We ran r2SCAN meta-GGA on Ga3CuY in I4mm, No. 107 and found that its average Bader volume of Y is 16.3 Å^3, its average Bader volume of Cu is 16.6 Å^3 and its average Bader volume of Ga is 18.3 Å^3.

We ran HSE06 hybrid DFT on WCrPmO6 in P-31c, No. 163 (remark: 4f moments left out) and found that its maximum magnitude of the atomic-sphere moment μ(Cr) is 2.45 μ_B.

We ran r2SCAN meta-GGA on Co6La12Ge in Im-3, No. 204 and found that its asymptotic Curie temperature is 175 K.

When RbHS3 in P21, No. 4 is calculated with r2SCAN+rVV10, the magnitude of e²qQ/h at the H site is 0.074 MHz and the highest ν_NQR(H) is 0.059 MHz.